Computed values

When the recoil ejection of HCl from the surface of hydroxylated monoclinic HfO2(001), with 7.6 bridging OH per nm², then modified (added HCl: 7.6 per nm²) (outward-normal kick to the whole HCl, not covalently bound to the surface, Cl topmost, 1.06 nm² surface cell at 0 K) is calculated with r2SCAN+rVV10 on r2SCAN geometries (remark: not checked against measurements), the energy required to fully detach neutral HCl without re-optimisation of either fragment is 0.54 eV.

We ran r2SCAN+rVV10 on r2SCAN geometries on the recoil ejection of GeH from the surface of Si0.5Ge0.5(100)-(2×1):H surface with one H bonded to each dimer atom (kick 50° from the outward normal at a random open azimuth to the group GeH as a whole, which has 2 Ge-Ge and 1 Ge-Si bonds to the surface and whose Ge lies 1.45 Å below the highest atom, 1.22 nm² cell at 0 K) (remark: not checked against measurements) and found that its energy required to fully detach neutral GeH without re-optimisation of either fragment is 6.19 eV.

When the recoil ejection of MoF from the surface of initially bare Mo(110), then modified (added F: 1.2 per nm²) (kick along the outward normal to the group MoF as a whole with ligands that it shared with its neighbours, which has 10 Mo-Mo and 2 F-Mo bonds to the surface and whose Mo lies 1.48 Å below the highest atom, 0.84 nm² cell at 0 K) is calculated with r2SCAN+rVV10 on r2SCAN geometries (remark: the same calculation in r2SCAN missed its lab check on differences between elements' cohesive energies), the energy required to fully detach neutral MoF without re-optimisation of either fragment is 9.09 eV.

We ran RPBE on r2SCAN geometries on the recoil ejection of Cu from the surface of initially bare Cu(110), then modified (added Cl: 8.4 per nm²) (kick along the outward normal to the Cu atom, which has 7 Cu-Cu and 2 Cu-Cl bonds to the surface and lies 1.82 Å below the highest atom, 0.72 nm² cell at 0 K) (remark: the same calculation in r2SCAN missed its lab check on differences between elements' cohesive energies) and found that its unrelaxed removal energy of neutral Cu (all atoms fixed) is 3.22 eV.

We ran r2SCAN on the recoil ejection of O from the surface of initially bare Al(100), then modified (added O: 3.1 per nm²) (kick along the outward normal to the O atom, which has 3 O-Al bonds to the surface and is outermost, 1.27 nm² cell at 0 K) (remark: this method missed its lab check on differences between elements' cohesive energies) and found that its unrelaxed removal energy of neutral O (all atoms fixed) is 7.97 eV.

We ran HSE06 on r2SCAN geometries on the recoil ejection of O from the surface of fluorinated MgO(111), with 13.1 bridging F per nm² (kick along the outward normal to the O atom, which has 6 O-Mg bonds to the surface and lies 2.18 Å below the highest atom, 0.91 nm² cell at 0 K) (remark: not checked against measurements) and found that its unrelaxed removal energy of neutral O (all atoms fixed) is 9.69 eV.

We ran r2SCAN+rVV10 on r2SCAN geometries on the recoil ejection of O from the surface of chlorinated rutile TiO2(110), with 2.6 terminal Cl and 2.6 bridging Cl per nm² (kick along the outward normal to the O atom, which has 2 O-Ti bonds to the surface and lies 1.26 Å below the highest atom, 1.15 nm² cell at 0 K) (remark: not checked against measurements) and found that its unrelaxed removal energy of neutral O (all atoms fixed) is 7.98 eV.

We ran r2SCAN+rVV10 on r2SCAN geometries on the recoil ejection of Zn from the surface of fluorinated wurtzite ZnO(0001), with 5.6 bridging F per nm² (Zn given momentum along the outward surface normal, 3 Zn-O and 2 Zn-F bonds to the rest of the surface, Δz = 1.10 Å below the highest atom, 1.08 nm² cell, 0 K) (remark: not checked against measurements) and found that its unrelaxed removal energy of neutral Zn (all atoms fixed) is 8.51 eV.

When the recoil ejection of F from the surface of hydroxylated α-Al2O3(0001), with 15.3 bridging OH per nm², then modified (added HF: 0.7 per nm²) (kick along the outward normal to the F atom, which has 2 F-Al bonds to the surface and lies 3.22 Å below the highest atom, 1.37 nm² cell at 0 K) is calculated with RPBE on r2SCAN geometries (remark: not checked against measurements), the unrelaxed removal energy of neutral F (all atoms fixed) is 7.03 eV.

We ran RPBE on r2SCAN geometries on the recoil ejection of H from the surface of initially bare Ge(100), with buckled dimers (p(2×2)), then modified (added HCl: 3.1 per nm²) (kick along the outward normal to the H atom, which has 1 H-Ge bond to the surface and lies 0.52 Å below the highest atom, 1.28 nm² cell at 0 K) (remark: the same calculation in r2SCAN missed its lab check on differences between elements' cohesive energies) and found that its unrelaxed removal energy of neutral H (all atoms fixed) is 2.94 eV.

We ran r2SCAN+rVV10 on r2SCAN geometries on the recoil ejection of SiH from the surface of initially bare Si(111), with adatoms and rest atoms (2×2), then modified (added H: 1.3 per nm²) (outward momentum normal to the surface imparted to the entire SiH moiety, attached via 3 Si–Si bonds with its Si lying 1.49 Å beneath the topmost atom, 1.54 nm² simulation cell, 0 K) (remark: the same calculation in r2SCAN missed its lab check on differences between elements' cohesive energies) and found that its energy required to fully detach neutral SiH without re-optimisation of either fragment is 7.13 eV.

We ran PBEsol on r2SCAN geometries on the recoil ejection of SiF from the surface of alpha-cristobalite SiO2 (101) (fluorine coverage: 4.9 atoms/nm²) (kick 25° from the outward normal at a random open azimuth to the group SiF as a whole, which has 3 Si-O bonds to the surface and whose Si lies 1.45 Å below the highest atom, 1.63 nm² cell at 0 K) (remark: not checked against measurements) and found that its energy required to fully detach neutral SiF without re-optimisation of either fragment is 16.26 eV.

We ran PBEsol on r2SCAN geometries on the recoil ejection of O from the surface of pristine TiN(100) after an uptake of 8.4 O atoms nm⁻² (O recoil perpendicular to and away from the surface, outermost site, 2 O–Ti surface bonds, cell area 0.71 nm², 0 K) (remark: not checked against measurements) and found that its unrelaxed removal energy of neutral O (all atoms fixed) is 9.04 eV.

We ran RPBE on r2SCAN geometries on the recoil ejection of O from the surface of fluorinated bixbyite-phase Y2O3 (111) surface with 3.1 bridging F per nm² (momentum imparted along the outward normal to O lying 1.78 Å below the uppermost atom and held to the surface by 4 O-Y bonds, 1.94 nm² surface cell at 0 K) (remark: not checked against measurements) and found that its unrelaxed removal energy of neutral O (all atoms fixed) is 9.14 eV.

We ran r2SCAN+rVV10 on r2SCAN geometries on the recoil ejection of NH3 from the surface of beta-Si3N4(0001) covered with 6.0 NH2 and 6.0 NH per square nanometre, then with 1.3 HF per square nanometre added (0 K, 1.50 nm² cell, kick of NH3 as one unit along the outward surface normal, not covalently bound, N 0.64 Å beneath the topmost atom) (remark: not checked against measurements) and found that its energy required to fully detach neutral NH3 without re-optimisation of either fragment is 0.54 eV.

When the recoil ejection of Hf from the surface of bare HfN(100) surface (momentum imparted along the outward normal to Hf lying 0.14 Å below the uppermost atom and held to the surface by 5 Hf-N bonds, 0.82 nm² surface cell at 0 K) is calculated with RPBE on r2SCAN geometries (remark: not checked against measurements), the unrelaxed removal energy of neutral Hf (all atoms fixed) is 8.46 eV.

We ran PBEsol on r2SCAN geometries on the recoil ejection of N from the surface of GaN(0001) with θ(F) = 3/4 ML, 1 ML being one per top Ga (momentum imparted along the outward normal to N lying 2.34 Å below the uppermost atom and held to the surface by 4 N-Ga bonds, 1.05 nm² surface cell at 0 K) (remark: not checked against measurements) and found that its unrelaxed removal energy of neutral N (all atoms fixed) is 9.02 eV.

When the recoil ejection of W from the surface of clean W(110) + 4.7 F/nm² (W launched straight out along the surface normal, 10×W-W + 1×W-F bonds, 1.59 Å under the highest atom, A = 0.85 nm², T = 0 K) is calculated with PBEsol on r2SCAN geometries (remark: the same calculation in r2SCAN missed its lab check on differences between elements' cohesive energies; the free atom's calculated spin isn't the real one's), the unrelaxed removal energy of neutral W (all atoms fixed) is 10.80 eV.

When the recoil ejection of Si from the surface of bare C54-TiSi2(001) (kick 25° from the outward normal at a random open azimuth to the Si atom, which has 4 Si-Ti and 3 Si-Si bonds to the surface and is outermost, 1.57 nm² cell at 0 K) is calculated with RPBE on r2SCAN geometries (remark: not checked against measurements), the unrelaxed removal energy of neutral Si (all atoms fixed) is 4.98 eV.

We ran r2SCAN+rVV10 on r2SCAN geometries on the recoil ejection of O from the surface of fluorinated m-ZrO2(-111) (18.0 F/nm²) (1.33 nm² cell at 0 K, O with 3 O-Zr bonds to the surface lying 1.89 Å below the highest atom, kick at 25° from the outward normal and a random open azimuth) (remark: not checked against measurements) and found that its unrelaxed removal energy of neutral O (all atoms fixed) is 9.62 eV.

We ran r2SCAN+rVV10 on r2SCAN geometries on the recoil ejection of Cl from the surface of initially bare cubic TaN(100), then modified (N replaced by 3 Cl: 1.3 per nm²) (outermost Cl coordinated to 1 Ta of the surface, kicked straight out along the normal, lateral cell area 0.77 nm², 0 K) (remark: not checked against measurements; r2SCAN probably overstates the slab's magnetism) and found that its unrelaxed removal energy of neutral Cl (all atoms fixed) is 4.72 eV.

We ran r2SCAN+rVV10 on r2SCAN geometries on the recoil ejection of W from the surface of bare WC(0001), ending in W (W recoil perpendicular to and away from the surface, outermost site, 3 W–C surface bonds, cell area 0.88 nm², 0 K) (remark: not checked against measurements; the free atom's calculated spin isn't the real one's) and found that its unrelaxed removal energy of neutral W (all atoms fixed) is 12.75 eV.

We ran HSE06 on r2SCAN geometries on the recoil ejection of F from the surface of fluorinated bixbyite In2O3(111), with 10.1 F per nm² (momentum imparted along the outward normal to F lying 0.39 Å below the uppermost atom and held to the surface by 2 F-In bonds, 1.78 nm² surface cell at 0 K) (remark: not checked against measurements) and found that its unrelaxed removal energy of neutral F (all atoms fixed) is 5.15 eV.

We ran RPBE on r2SCAN geometries on the recoil ejection of O from the surface of Pt(111), with a quarter layer of O in fcc hollows (2×2) (O recoil perpendicular to and away from the surface, outermost site, 3 O–Pt surface bonds, cell area 1.07 nm², 0 K) (remark: the same calculation in r2SCAN missed its lab check on differences between elements' cohesive energies) and found that its unrelaxed removal energy of neutral O (all atoms fixed) is 3.82 eV.